Computed values

Calculations on (CH3)3CNH2 adsorbed on Ir(111) precovered with 2.5 Me-amd per nm² (1.61 nm² cell, Me-amd: N,N'-dimethylacetamidinate) with rev-vdW-DF2 yield a net Bader charge on the adsorbate of 0.15 e, a work function change on adsorption of -0.22 eV and a highest harmonic wavenumber of the adsorbate of 3317 cm-1. Calculations on Sc on Zr's site next to Ta on Zr's site in monoclinic ZrO2 [P21/c] (charge -1, spin 1/2, about C1 symmetry, nucleus: Zr with 7 O at 2.06 to 2.26 Å, 3.47 Å from the atom with the most spin) with PBEsol on HSE06 geometries (remark: hardly checked against measurements for such a metal; the isotropic part is numerically unsure by about 3 MHz; the isotropic part lacks core polarization) yield an isotropic ⁹¹Zr hyperfine coupling a of -7.86 MHz.